Computed values

gas-phase reaction Si(CH3)3(OCH3) + Si(OOH)(OSiH3)3 → Si(CH3)3(OOSi(OSiH3)3) + CH3OH, second reactant: a molecular model of a hydroperoxide; surface modeled: silica by transition-state theory with Eckart tunneling on PW6B95-D3(BJ)//ωB97X-D3(BJ) (remark: not checked against measurements) -> log10 of the rate constant in cm³ molecule⁻¹ s⁻¹ (100 °C, high-pressure limit) -29.4, log10 of the rate constant in cm³ molecule⁻¹ s⁻¹ (200 °C, high-pressure limit) -27.0, log10 of the rate constant in cm³ molecule⁻¹ s⁻¹ (300 °C, high-pressure limit) -25.3, log10 of the rate constant in cm³ molecule⁻¹ s⁻¹ (400 °C, high-pressure limit) -24.2
gas-phase silyl group transfer between MoCl4 and SiH4 producing Mo(SiH3)Cl3 and HCl by transition-state theory with Eckart tunneling on ωB97M-V//ωB97X-D3(BJ) (remark: not checked against measurements) -> log10 of the rate constant in cm³ molecule⁻¹ s⁻¹ (100 °C, high-pressure limit) -32.1, log10 of the rate constant in cm³ molecule⁻¹ s⁻¹ (200 °C, high-pressure limit) -27.9, log10 of the rate constant in cm³ molecule⁻¹ s⁻¹ (300 °C, high-pressure limit) -25.1, log10 of the rate constant in cm³ molecule⁻¹ s⁻¹ (400 °C, high-pressure limit) -23.1
gas-phase reaction Al(CH3CH(CH3)O)(CH3)2 + Si(OH)(CH3)(OSiH3)2 → Al(OSi(CH3)(OSiH3)2)(CH3CH(CH3)O)(CH3) + CH4, second reactant: a molecular model of a silanol beside a methyl; surface modeled: a low-k organosilicate by transition-state theory with Eckart tunneling on PBE0-D3(BJ)//ωB97X-D3(BJ) (remark: not checked against measurements; overstated, as the saddle lies below the reactants) -> log10 of the rate constant in cm³ molecule⁻¹ s⁻¹ (100 °C, high-pressure limit) -12.8, log10 of the rate constant in cm³ molecule⁻¹ s⁻¹ (200 °C, high-pressure limit) -14.0, log10 of the rate constant in cm³ molecule⁻¹ s⁻¹ (300 °C, high-pressure limit) -14.8, log10 of the rate constant in cm³ molecule⁻¹ s⁻¹ (400 °C, high-pressure limit) -15.2
gas-phase abstraction from GaF3 by atomic hydrogen to form GaF2 and HF by transition-state theory with Eckart tunneling on PBE0-D3(BJ)//ωB97X-D3(BJ) -> log10 of the rate constant in cm³ molecule⁻¹ s⁻¹ (100 °C, high-pressure limit) -12.7, log10 of the rate constant in cm³ molecule⁻¹ s⁻¹ (200 °C, high-pressure limit) -12.2, log10 of the rate constant in cm³ molecule⁻¹ s⁻¹ (300 °C, high-pressure limit) -11.8, log10 of the rate constant in cm³ molecule⁻¹ s⁻¹ (400 °C, high-pressure limit) -11.6